| crystal | theory | remark | result |
|---|---|---|---|
| a single Cl adatom on Cu(111) | transition-state theory on r²SCAN+rVV10 | this method missed its lab check on barriers | single-path hopping rate in the most favourable direction at 25 °C 8.3e+10 s⁻¹ |
| single W adatom on a single pseudomorphic layer of Ir on Ru(0001) | transition-state theory on r²SCAN+rVV10 | not checked against measurements; the added element's arrangement is assumed | single-path hopping rate in the most favourable direction at 25 °C 5.2 s⁻¹; single-path hopping rate in the most favourable direction at 100 °C 1200 s⁻¹; single-path hopping rate in the most favourable direction at 250 °C 600000 s⁻¹; single-path hopping rate in the most favourable direction at 400 °C 1.9e+07 s⁻¹ |